DFT results

Lu-doped wurtzite Al<sub>0.83</sub>Sc<sub>0.17</sub>N with Lu on 12.5% of cation sites, cell and ions relaxed to zero stress, single Al<sub>34</sub>Sc<sub>8</sub>Lu<sub>6</sub>N<sub>48</sub> SQS cell by r2SCAN+rVV10 → mean Z*<sub>⊥</sub>(Al), perpendicular to c 2.62 e, mean c-axis Born effective charge of Al 2.75 e, mean Z*<sub>⊥</sub>(Lu), perpendicular to c 2.76 e, mean c-axis Born effective charge of Lu 3.14 e, mean Z*<sub>⊥</sub>(Sc), perpendicular to c 3.04 e, mean c-axis Born effective charge of Sc 3.29 e
non-crystalline InGaZnO<sub>4</sub> formed by cooling at 270 kelvin per picosecond, In atom (bonded to 5 O at 2.08 to 2.18 Å), non-defective cell, melt-quench realization 4 by HSE06 on r2SCAN geometries (remark: such values missed their lab check, which had only other elements; a learned potential made the glass) → ¹¹⁵In NMR quadrupolar coupling parameter C_Q 238 MHz
gaseous MoSCl3⁺, singlet, cation of: trichlorosulfidomolybdenum by ωB97X-D3(BJ) → Hirshfeld charge on Mo 0.74 e, Hirshfeld charge on S 0.12 e, charge on each chlorine atom by Hirshfeld partitioning 0.04 e
CH<sub>2</sub>NC(ads) on Ru(0001) by rev-vdW-DF2 → smallest bond length between C of the adsorbate and Ru of the surface 2.00 Å, smallest bond length between N of the adsorbate and Ru of the surface 2.11 Å, length of the longest C-N bond within the adsorbed species 1.35 Å, C–H bond distance in the adsorbate 1.09 Å
gas-phase electron-impact dissociative ionization SiH<sub>2</sub>ClI + e⁻ → I⁺ + SiH<sub>2</sub>Cl + 2e⁻ by r2SCAN-D4//ωB97X-D3(BJ) (remark: not checked against measurements) → thermochemical threshold at 0 K 13.45 eV
gas-phase adduct of RhCl3 with SiH4 preceding oxidative addition to form RhH(SiH3)Cl3, 2S+1 = 1 by ωB97X-D3(BJ) (remark: a ground state's spin is unsure) → entropy relative to the separated reactants at 298 K and 1 bar -136.1 J/(mol K)
BaGa<sub>2</sub>H<sub>2</sub> (space group #164), at the r2SCAN equilibrium geometry by PBEsol + Boltzmann transport with a constant mean free path (remark: not checked against measurements) → Δρ<sub>⊥</sub>/ρ<sub>0</sub> (orbital, averaged over three axes, Bλ = 100 T·nm) 2.4 %, Δρ<sub>⊥</sub>/ρ<sub>0</sub> (orbital, averaged over three axes, Bλ = 1000 T·nm) 110 %, orbital LMR at B × MFP = 100 T nm (mean of three axes) 0.63 %, orbital LMR at B × MFP = 1000 T nm (mean of three axes) 19 %
alpha-quartz SiO<sub>2</sub>, nearest-neighbor V<sub>O</sub>–V<sub>Si</sub> pair, charge +1, spin 1/2, about C1 symmetry, nucleus: Si with 4 O at 1.58 to 1.89 Å, 2.84 Å from the atom with the most spin by DD-PBE0 on HSE06 geometries (remark: this charge is never the stable one; the isotropic part lacks core polarization) → A<sub>iso</sub>(²⁹Si) 11.1 MHz, A<sub>dip</sub>(²⁹Si) (A∥ = A<sub>iso</sub> + 2A_dip) -1.31 MHz
bare Mo(110), reaction C5H5* + H* → CpH (ligand's removal by adsorbed hydrogen; following CpH → C5H5* + H*), 1.12 nm² cell by r2SCAN+rVV10 (remark: not checked against measurements) → ΔE to the non-interacting products (reaction energy) 3.57 eV, energy of reaction to the adsorbed products (desorption not included) 0.80 eV, energy needed to release the adsorbed product into the gas phase 2.77 eV
interstitial H inside the layer in free-standing monolayer 2H-WSe2 by r2SCAN+rVV10 (remark: not checked against measurements) → formation energy of the neutral defect relative to gas-phase H<sub>2</sub> 1.38 eV
the gas-phase reaction MoO2F → MoOF + O by CCSD(T)//PBE0-D3(BJ) (remark: not checked against measurements) → enthalpy change for the reaction at 298 K 605.4 kJ/mol
Cl-covered Si(001)-2×1, reaction P(SiH3)3(g) + Cl* → P(SiH3)2* + SiH3Cl(g) (exchange with a surface group; the two bonds swap partners) at a surface Ge atom next to Si, 2.36 nm² cell by rev-vdW-DF2//r2SCAN+rVV10 (remark: not checked against measurements) → energy barrier measured from the adsorbed state 0.93 eV, saddle-point energy relative to the separated reactants 0.61 eV, reverse reaction barrier relative to the adsorbed product state 0.56 eV
Zn(C<sub>2</sub>H<sub>5</sub>)Cl(a) → ZnCl(a) + C<sub>2</sub>H<sub>5</sub>(a) on the cobalt (0001) surface by harmonic transition-state theory on RPBE//rev-vdW-DF2 (remark: only an estimate, as no saddle converged; a reactant or product has no intact minimum) → log10(k<sub>rev</sub>/s⁻¹) at 300 °C, per site at unit coverages 4.6
the gas-phase reaction GeCl4(NH3) → GeCl4 + NH3 by r2SCAN-D4//PBE0-D3(BJ) (remark: not checked against measurements) → bond dissociation enthalpy at 298 K 18.9 kJ/mol
Rh (space group #225), point defect La<sub>Rh</sub> by RPBE + defect scattering theory → specific residual resistivity (dilute limit) 3.61 μΩ cm per at.%
gas-phase ion-pair formation e⁻ + Zn(iPr) → Zn⁺ + iPr⁻ + e⁻ by B2GP-PLYP-D3(BJ)//ωB97X-D3(BJ) (remark: not checked against measurements) → thermochemical threshold at 0 K 9.94 eV